[HSE06] amorphous InGaZnO_x (In/Ga/Zn molar ratio 1/2/1), interstitial H (charge 0; as H on metal; nearest metals Zn at 1.7 Å, Zn at 2.6 Å, Ga at 2.9 Å, Ga at 3.2 Å and Zn at 3.3 Å) (remark: not checked against measurements; a learned potential made the glass; the structure isn't a minimum in HSE06): energy relative to the mean of the two neighbouring charge states (positive if this form is never stable, counting only the hydride at -1) = 2.15 eV
[HSE06] amorphous InGaZnO4 (cooled at 270 K/ps), O vacancy holding one H (charge 0; as H on metal; the missing O was bonded to 1 In, 1 Ga and 1 Zn; nearest metals Ga at 1.3 Å, Zn at 2.2 Å, In at 2.3 Å, In at 3.1 Å and Ga at 3.5 Å) (remark: not checked against measurements; a learned potential made the glass; it may ionize in a larger cell): energy relative to the mean of the two neighbouring charge states (positive if this form is never stable) = 1.02 eV
[HSE06] amorphous InGaZnO_x (In/Ga/Zn molar ratio 3/1/1), O vacancy with one H 3.0 Å away (charge 0; as H on metal; the missing O was bonded to 2 In, 1 Ga and 1 Zn; the metals nearest to the vacant site are In at 2.0 Å, In at 2.1 Å, In at 2.5 Å, Zn at 2.6 Å and Ga at 3.2 Å) (remark: not checked against measurements; a learned potential made the glass; a separate and much higher structure than the next lower charge's): energy relative to the mean of the two neighbouring charge states (positive if this form is never stable) = 1.89 eV
[HSE06] amorphous InGaZnO_x (In/Ga/Zn molar ratio 5/1/6), interstitial H (charge 0; as H on metal; nearest metals Zn at 1.7 Å, Zn at 2.0 Å, Zn at 2.5 Å, In at 2.6 Å and Zn at 3.0 Å) (remark: not checked against measurements; a learned potential made the glass; the structure isn't a minimum in HSE06): energy relative to the mean of the two neighbouring charge states (positive if this form is never stable, counting only the hydride at -1) = 2.30 eV
[HSE06] amorphous InGaZnO_x (In/Ga/Zn molar ratio 2/3/1), O vacancy holding one H (charge 0; as H on metal; the missing O was bonded to 2 In and 2 Ga; nearest metals Ga at 2.0 Å, In at 2.1 Å, Ga at 2.2 Å, In at 2.2 Å and Zn at 3.4 Å) (remark: not checked against measurements; a learned potential made the glass; it may ionize in a larger cell): energy relative to the mean of the two neighbouring charge states (positive if this form is never stable) = 0.29 eV
[HSE06] amorphous InGaZnO_x (In/Ga/Zn molar ratio 4/2/3), O vacancy holding one H (charge 0; as H on metal; the missing O was bonded to 2 In and 1 Zn; nearest metals Zn at 1.9 Å, In at 1.9 Å, In at 2.9 Å, In at 2.9 Å and Ga at 3.2 Å) (remark: not checked against measurements; a learned potential made the glass): energy relative to the mean of the two neighbouring charge states (positive if this form is never stable) = 1.07 eV